## stishovite (SiO2) (space group P42/mnm), (001) surface, 12.1 Å film
GGA-PBEsol results
E_vac − E_CBM: 4.17 eV
measured: SiO2 (phase not stated): electron affinity 0.9 eV

## HfWC (space group P3m1), (11-20) face, 4.6 Å thick
PW91 results
remark: doubtful: it includes the strain energy of another functional's geometry
surface energy: 2.97 J/m²

## HfTiO4 (space group I-4m2), (100) face, 3.9 Å thick
rSCAN results
remark: doubtful: it includes the strain energy of another functional's geometry
surface energy: 0.85 J/m²

## B2NP (space group R3m), (11-20) face, 7.2 Å thick
optB88-vdW results
calculated energy band gap: 0.30 eV

## layered LiTiO2 (space group R-3m)
GGA-PBEsol results
DOS near EF (about ±0.4 eV): 0.400 states/eV per atom

## Pt2NiCd (space group C2/m), (010) surface, 6.9 Å film
GGA-PBE results
surface energy: 1.57 J/m²

## InCl, (001)-oriented slab, thickness t ≈ 9 Å
GGA-PBEsol results
valence band maximum below the vacuum level: 5.14 eV

## CdInGaSe4 (space group I-4)
GGA-PBE results
ΔHf: -0.61 eV/atom

## Sc3Sb3Se2STe6, atomically thin sheet
RPBE results
remark: doubtful: it includes the strain energy of another functional's geometry
mixing energy relative to isostructural ScSbSeTe2 and ScSbSTe2 sheets: -0.019 meV atom⁻¹

## Ga2AlBN4 (space group Pm), neutral Al-on-Ga antisite (AlGa) (site 2 of 2), 32-atom cell, chemical potentials of the pure elements
PBEsol+D3(BJ) results
remark: doubtful: it includes the strain energy of another functional's geometry
defect formation energy: -1.81 eV

## HfO2 (space group Pbca), (001) face, 10.2 Å thick
GGA-PBE results
valence band maximum below the vacuum level: 7.25 eV

## C (space group R-3), (10-11) face, slab thickness 7.1 Å, H-passivated
r²SCAN results
E_vac − E_CBM: 0.68 eV